Computed values

| crystal | symmetry | method | result |
|---|---|---|---|
| ordered Ga0.375Al0.625 | #65 | PBEsol | electron-phonon resistivity at 300 K 5.5 μΩ cm |
| Li2TlAsSe4 | #121 | HSE06 | CBM effective mass 0.88 m0 |